hexagonal Cu₂Ca₂SiGe (#187) by r2SCAN meta-GGA -> calculated energy gap 0.00 eV